When an I atom (in H2ISi; bonded to Si) of the adsorbed product of the step Si-H* + SiH2I2 → Si-SiH2I* + HI on Si(100)-(2×1), with one H on each dimer atom (coverage 0.85 per nm²) is calculated with r2SCAN ΔSCF on r2SCAN+rVV10 geometries (remark: its lab check passed, but had no case like this; the product may have lower forms), the I 3d5/2 core-electron binding energy (CEBE) from the adsorbate-free substrate's vacuum level on a scale anchored to one measured line is 624.78 eV.
When an I atom (bonded to Zr; one of 4 alike) of intact adsorbed ZrI4 on α-cristobalite SiO2(101) surface with 4.9 single silanol groups per nm² (coverage 0.61 per nm²) is calculated with r2SCAN ΔSCF on r2SCAN+rVV10 geometries (remark: its lab check passed, but had no case like this), the I 3d5/2 core-electron binding energy (CEBE) from the adsorbate-free substrate's vacuum level on a scale anchored to one measured line is 625.12 eV.
When an I atom (bonded to Si of the surface) of intact adsorbed SiH2I2 on clean (010) face of orthorhombic NiSi (Pnma, shortest axis b) (coverage 0.89 per nm²) is calculated with r2SCAN ΔSCF on r2SCAN+rVV10 geometries (remark: its lab check passed, but had no case like this; the thin slab distorts; the surface is metastable, as it has a lower form; partly dissociated, with a bond stretched by over 18%; at best metastable, as a reacted form is lower), the BE(I 3d5/2) relative to the Fermi edge with single-line experimental calibration is 619.66 eV.
When an I atom (bonded to Hf; accepting 2 H bonds from N; one of 4 alike) of intact adsorbed HfI4 on (0001) face of beta-Si3N4 bearing 6.0 NH2 and 6.0 NH species per square nanometre (coverage 0.67 per nm²) is calculated with r2SCAN ΔSCF on r2SCAN+rVV10 geometries (remark: its lab check passed, but had no case like this), the I 3d5/2 core-electron binding energy (CEBE) from the adsorbate-free substrate's vacuum level on a scale anchored to one measured line is 623.41 eV.
We ran PBEsol ΔSCF on r2SCAN+rVV10 geometries on an I atom (bonded to 3 Rh of the surface; one of 3 alike) of reacted SiI4 (split into ISi (on Rh) and 3 × I (on Rh)) on bare Rh(111) (coverage 1.01 per nm²) (remark: its lab check passed, but had no case like this; other products may be lower) and found that its BE(I 3d5/2) relative to the Fermi edge with single-line experimental calibration is 619.76 eV.
When an I atom (bonded to Si, and to Ni of the surface) of intact adsorbed SiI4 on clean NiAl(110) (coverage 1.08 per nm²) is calculated with PBEsol ΔSCF on r2SCAN+rVV10 geometries (remark: its lab check passed, but had no case like this; at best metastable, as a reacted form is lower), the BE(I 3d5/2) relative to the Fermi edge with single-line experimental calibration is 620.18 eV.
When an I atom (bonded to 3 W of the surface; one of 2 alike) of reacted SiH2I2 (split into SiH2 (on W) and 2 × I (on W)) on adsorbate-free W (110) facet (coverage 0.88 per nm²) is calculated with PBEsol ΔSCF on r2SCAN+rVV10 geometries (remark: its lab check passed, but had no case like this; other products may be lower), the BE(I 3d5/2) relative to the Fermi edge with single-line experimental calibration is 620.37 eV.
When an I atom (bonded to C) of gaseous iodoethane (EtI) (isolated molecule) is calculated with HSE06 ΔSCF on r2SCAN+rVV10 geometries, the I 3d5/2 core ionization energy (vacuum-level reference, calibrated using one measured peak) is 626.35 eV and the EB(I 3d5/2) − EB(I 3d5/2, I bonded to H in HI gas) is -1.21 eV.
When an I atom (bonded to Ti, and to 2 Ru of the surface; one of 3 alike) of intact adsorbed TiI4 on clean RuAl(110) (coverage 1.00 per nm²) is calculated with RPBE ΔSCF on r2SCAN+rVV10 geometries (remark: its lab check passed, but had no case like this; partly dissociated, with a bond stretched by over 18%; at best metastable, as a reacted form is lower), the BE(I 3d5/2) relative to the Fermi edge with single-line experimental calibration is 620.00 eV.
We ran RPBE ΔSCF on r2SCAN+rVV10 geometries on an I atom (in ITi; bonded to Ti) of reacted TiI4 (split into ITi (on O and Ru) and 3 × I (on Ru)) on Ru(0001) with one hcp-bound O atom per four top-layer Ru atoms (2×2 periodicity) (coverage 0.99 per nm²) (remark: its lab check passed, but had no case like this; other products may be lower) and found that its BE(I 3d5/2) relative to the Fermi edge with single-line experimental calibration is 619.10 eV.
When an I atom (bonded to Si; accepting 2 H bonds from O) of intact adsorbed SiH2I2 on amorphous InGaZnO4 with a surface OH density of 6.9 nm⁻² (coverage 0.86 per nm²) is calculated with HSE06 ΔSCF on r2SCAN+rVV10 geometries (remark: its lab check passed, but had no case like this; one small patch, and a learned potential made the glass; the surface is metastable, as it has a lower form; at best metastable, as a reacted form is lower), the I 3d5/2 core-electron binding energy (CEBE) from the adsorbate-free substrate's vacuum level on a scale anchored to one measured line is 624.15 eV.
When an I atom (bonded to In; one of 3 alike) of gaseous indium triiodide (InI3) (isolated molecule) is calculated with RPBE ΔSCF on r2SCAN+rVV10 geometries (remark: its lab check passed, but lacked some of these elements), the I 3d5/2 core ionization energy (vacuum-level reference, calibrated using one measured peak) is 626.26 eV and the EB(I 3d5/2) − EB(I 3d5/2, I bonded to H in HI gas) is -1.30 eV.
When an I atom (bonded to Si, and to Ir of the surface; one of 2 alike) of intact adsorbed SiH2I2 on adsorbate-free Ir (111) facet (coverage 0.98 per nm²) is calculated with PBEsol ΔSCF on r2SCAN+rVV10 geometries (remark: its lab check passed, but had no case like this; at best metastable, as a reacted form is lower), the BE(I 3d5/2) relative to the Fermi edge with single-line experimental calibration is 620.44 eV.
When an I atom (bonded to C, and to 2 Cu of the surface) of intact adsorbed EtI on adsorbate-free Cu (111) facet (coverage 1.14 per nm²) is calculated with PBEsol ΔSCF on r2SCAN+rVV10 geometries (remark: its lab check passed, but had no case like this), the BE(I 3d5/2) relative to the Fermi edge with single-line experimental calibration is 620.41 eV.
We ran RPBE ΔSCF on r2SCAN+rVV10 geometries on an I atom (bonded to Hf; accepting an H bond from O; one of 4 alike) of intact adsorbed HfI4 on (111) face of TiN with a full O adlayer, one-third H-capped, occupying the positions of the missing next N layer (coverage 1.08 per nm²) (remark: its lab check passed, but had no case like this; an idealized termination) and found that its BE(I 3d5/2) relative to the Fermi edge with single-line experimental calibration is 619.43 eV.
We ran RPBE ΔSCF on r2SCAN+rVV10 geometries on an I atom (bonded to C, and to 3 Mo of the surface) of intact adsorbed EtI on bare Mo(110) (coverage 0.89 per nm²) (remark: its lab check passed, but had no case like this; at best metastable, as a reacted form is lower) and found that its BE(I 3d5/2) relative to the Fermi edge with single-line experimental calibration is 620.62 eV.